Calculated properties

## ZrGaSe(100) surface (P4/nmm), t_film = 3.7 Å
DFT (LDA) results
work function φ: 4.78 eV

## Tl2HSBr(100) surface (P2_1/m), t_film = 6.0 Å
r²SCAN+rVV10+SOC results
E_vac − E_VBM: 5.19 eV

## Cu3Sn, (001) film, about 10 Å thick, with Ti for the outermost Sn
DFT-PBEsol results
density of states within about 0.2 eV of the Fermi energy: 0.729 states/eV per atom

## Hf2SSe3 (Pmn21)
rVV10 results
formation enthalpy: -1.37 eV per atom

## Hf3Zr2VN6 (P4mm), neutral v_Hf defect (site 3 of 3), 48-site supercell
DFT-PBEsol results
remark: not the ground state
density of states within about 0.4 eV of the Fermi energy: 0.383 states/eV per atom
spin polarisation in the vicinity of the Fermi level: 17.71 %
largest on-site spin moment: 0.731 Bohr magnetons

## Ta2W5(0001) surface (R-3m), t_film = 6.4 Å
DFT-HSE06 results
work function φ: 4.29 eV

## TiSnPt2Se8 (Cm), two-dimensional (2D) nanosheet, 1L
HSE06+D3 results
computed bandgap: 1.27 eV

## CaBiO2I(110) surface (Cmcm), t_film = 5.2 Å
DFT-HSE06 results
surface energy per unit area: 0.54 J m⁻²

## AgMnBr3(010) surface (C2/m), t_film = 12.2 Å
DFT-PBEsol results
E_vac − E_VBM: 6.02 eV

## BaCaAg2As2 (P-3m1)
PET-OMAD-S (machine-learned potential) results
Voigt–Reuss–Hill shear modulus: 31.62 GPa
VRH-averaged elastic modulus E: 78.94 GPa
elastic constant C11: 124.2 GPa
elastic constant C12: 42.35 GPa
elastic constant C13: 29.19 GPa
elastic constant C33: 58.15 GPa

## Cs3ReO4 (I-42m), Rb_Cs defect (site 1 of 2), substitution level 1/12
DFT-r2SCAN results
substitution energy: 0.12 eV

## Ag2SO3(001) surface (P2_1/c), t_film = 9.4 Å
HSE12 results
E_vac − E_VBM: 6.94 eV